Simulation summary

At the DFT (PBEsol) level, Sr$_2$MgTe$_3$ in P$\bar{3}$m1 shows an elastic constant C13 of 28.02 GPa, an elastic constant C33 of 65.72 GPa, an elastic constant C44 of 27.51 GPa, a Poisson's ratio (Hill average) of 0.270, a longitudinal speed of sound in a polycrystal of 3.708 km/s and a transverse speed of sound in a polycrystal of 2.082 km/s.
According to DFT (PBEsol), Zr$_2$AuZn in P4mm has an elastic constant C13 of 112.0 GPa, an elastic constant C33 of 165.4 GPa, an elastic constant C44 of 57.45 GPa, a Drude plasma energy (mean over directions) of 3.808 eV, a Drude plasma energy (in the basal plane) of 4.328 eV and a Drude plasma energy (along c) of 2.458 eV.
At the rVV10 level, Sn$_2$Bi$_2$Te$_5$ in P$\bar{3}$m1 shows an elastic constant C13 of 25.69 GPa, an elastic constant C33 of 47.39 GPa, an elastic constant C44 of 30.38 GPa and a Poisson's ratio (Hill average) of 0.248.
According to DFT (PBEsol), Pb$_4$CdS$_5$ in R$\bar{3}$m has an elastic constant C13 of 50.25 GPa, an elastic constant C33 of 91.44 GPa, an elastic constant C44 of 37.00 GPa, a Poisson's ratio (Hill average) of 0.316, a longitudinal speed of sound in a polycrystal of 3.658 km/s and a transverse speed of sound in a polycrystal of 1.899 km/s.
At the rev-vdW-DF2 level, ZrPdIn$_2$ in P4/mmm shows an elastic constant C13 of 96.12 GPa, an elastic constant C33 of 133.9 GPa, an elastic constant C44 of 69.89 GPa, a Poisson's ratio (Hill average) of 0.326, a longitudinal speed of sound in a polycrystal of 4.314 km/s and a transverse speed of sound in a polycrystal of 2.192 km/s.
According to DFT (LDA), Be$_2$CuGaTe$_4$ in I$\bar{4}$2m has an elastic constant C13 of 47.14 GPa, an elastic constant C33 of 94.87 GPa, an elastic constant C44 of 44.97 GPa, a Poisson's ratio (Hill average) of 0.267, a longitudinal speed of sound in a polycrystal of 4.333 km/s and a transverse speed of sound in a polycrystal of 2.442 km/s.
At the r²SCAN+D3(BJ) level, Mg$_2$AsPS$_6$ in R3 shows an elastic constant C13 of 6.59 GPa, an elastic constant C33 of 33.23 GPa, an elastic constant C44 of 8.59 GPa and a Poisson's ratio (Hill average) of 0.230.
At the HISS level, YRh$_2$Sn in I4/mmm shows an elastic constant C13 of 120.0 GPa, an elastic constant C33 of 235.2 GPa, an elastic constant C44 of 77.55 GPa, a Poisson's ratio (Hill average) of 0.296, a longitudinal speed of sound in a polycrystal of 5.154 km/s and a transverse speed of sound in a polycrystal of 2.776 km/s.
At the DFT (PBEsol) level, CuGaSiSe4 in I-4 shows an elastic constant C13 of 37.50 GPa, an elastic constant C33 of 67.08 GPa, an elastic constant C44 of 38.67 GPa, a Poisson's ratio (Hill average) of 0.254, a longitudinal speed of sound in a polycrystal of 3.962 km/s and a transverse speed of sound in a polycrystal of 2.275 km/s.
According to DFT (PBEsol), Ti2SbS in R3m has an elastic constant C13 of 94.50 GPa, an elastic constant C33 of 209.5 GPa, an elastic constant C44 of 94.49 GPa, a Drude plasma energy (mean over directions) of 4.124 eV, a Drude plasma energy (in the basal plane) of 4.124 eV and a Drude plasma energy (along c) of 4.125 eV.
According to DFT (LDA), VGeSi in I4mm has an elastic constant C13 of 92.38 GPa, an elastic constant C33 of 357.6 GPa, an elastic constant C44 of 182.9 GPa, a Poisson's ratio (Hill average) of 0.198, a longitudinal speed of sound in a polycrystal of 7.369 km/s and a transverse speed of sound in a polycrystal of 4.522 km/s.
At the DFT (PBEsol) level, In$_5$P$_4$As in I$\bar{4}$ shows an elastic constant C13 of 51.04 GPa, an elastic constant C33 of 91.50 GPa, an elastic constant C44 of 41.55 GPa, a Poisson's ratio (Hill average) of 0.292, a Vickers hardness (empirical estimate) of 4.699 GPa and a longitudinal speed of sound in a polycrystal of 4.626 km/s.
At the hybrid DFT (HSE06) level, Co2FeSn in P4/mmm shows an elastic constant C13 of 93.91 GPa, an elastic constant C33 of 216.9 GPa, an elastic constant C44 of 116.4 GPa, a largest spin moment on one atom of 3.356 μB, a Poisson's ratio (Hill average) of 0.232 and a longitudinal speed of sound in a polycrystal of 5.330 km/s.
According to DFT (r2SCAN), MgInGaTe4 in I-4 has an elastic constant C13 of 21.00 GPa, an elastic constant C33 of 41.12 GPa, an elastic constant C44 of 21.28 GPa, a Poisson's ratio (Hill average) of 0.261, a longitudinal speed of sound in a polycrystal of 3.111 km/s and a transverse speed of sound in a polycrystal of 1.770 km/s.
At the GFN1-xTB (tight binding) level, Mo$_3$S$_3$Se$_2$Te in P3m1 (remark: doubtful: it relaxed to a cell whose proportions differ from the given one's by over 8%) shows an elastic constant C13 of 15.72 GPa, an elastic constant C33 of 105.3 GPa, an elastic constant C44 of 14.06 GPa and a Poisson's ratio (Hill average) of 0.251.
According to rVV10, Hf$_2$VS$_3$Te$_3$ in P3m1 has an elastic constant C13 of 12.72 GPa, an elastic constant C33 of 43.20 GPa, an elastic constant C44 of 10.22 GPa, a largest spin moment on one atom of 1.384 μB and a Poisson's ratio (Hill average) of 0.265.